Simulation summary

Calculations on FeNi₇ (Fm-3m) (j: 0.2, double counting: fixed, bands: r2scan, kelvin: 600) with r²SCAN+DMFT at 600 K with J = 0.2 eV and a fixed double counting (remark: with mostly assumed scattering) yield a κe(600 K) from paramagnetic DMFT of 49.1 W/m·K.
Calculations on Ag₂IrO₄ (C2/m) with r²SCAN+DMFT at 600 K (remark: with mostly assumed scattering) yield a κe(600 K) from paramagnetic DMFT of 7.6 W/m·K and a DMFT power factor in the paramagnetic state at 600 K of 0.0 μW/(cm K²).
With r²SCAN+DMFT at 600 K with a fixed double counting, we obtain for Sc6Pd5 (Immm) (remark: with mostly assumed scattering) a κe(600 K) from paramagnetic DMFT of 30.3 W/m·K.
Calculations on Nb4MoMn (P4/mmm) (double counting: fixed, bands: r2scan, kelvin: 600) with r²SCAN+DMFT at 600 K with a fixed double counting (remark: with mostly assumed scattering) yield a κe(600 K) from paramagnetic DMFT of 79.7 W/m·K.